Formula  System  Functional  Remark  Threshold defect concentration (lowering the lattice thermal conductivity at 300 K by 10%) [cm⁻³]  Threshold defect concentration (lowering the lattice thermal conductivity at 300 K by 50%) [cm⁻³]
3C-SiC  point defect Gd$_{\mathrm{Si}}$, defects of charge -1, ignoring scattering from mobile carriers  HSE06 (partly with r2SCAN force constants) + T-matrix and Boltzmann transport  the same calculation in r2SCAN missed its lab check on dopants that give free carriers; the defect's scattering is probably a little low; from a small supercell, whose images affect the defect strongly  1.9e+18  3.5e+19